Q: What does DFT (r2SCAN) give for Fe13Si3 (Pm-3m, #221) (transition: Curie)?
A: The magnetic energy difference E_disordered − E_ordered is 231 meV per spin, the retention of local moment size upon spin disordering is 92 % and the pressure difference Δp (magnetically disordered minus ordered) is -0.9 GPa.

Q: What does DFT (r2SCAN) give for Zn2VO4 (Imma, #74) (transition: Néel)?
A: The magnetic energy difference E_disordered − E_ordered is 11 meV per spin, the retention of local moment size upon spin disordering is 102 % and the pressure difference Δp (magnetically disordered minus ordered) is 0.1 GPa.